First-principles data

Q: What does r2SCAN+rVV10 give for Mg2Sn2AsP3 (C2, No. 5) (elements: As and Sn)?
A: The energy cost of the most favourable interchange of one arsenic atom and one tin atom is 2.37 eV.

Q: What does r2SCAN give for Be2Sn2AsP3 (C2, No. 5) (elements: As and Sn)?
A: The energy cost of the most favourable interchange of one arsenic atom and one tin atom is 2.16 eV.